orthorhombic HfZrTiRh (space group Imm2)
functional: r²SCAN
ΔEf: -0.4 eV per atom